Simulation summary

[HSE] diamond cubic Si in Fd-3m, interstitial Ta, charge 0, spin 1/2, about C3v symmetry, nucleus: Si with 4 Si at 2.32 to 2.40 Å and 1 Ta at 2.52 Å, 2.52 Å from the atom with the most spin (remark: sensitive to the k-mesh; the isotropic part lacks core polarization): principal ²⁹Si hyperfine value (smallest in size) = 20.4 MHz, principal ²⁹Si hyperfine value (middle in size) = 25.4 MHz, principal ²⁹Si hyperfine value (largest in size) = 25.4 MHz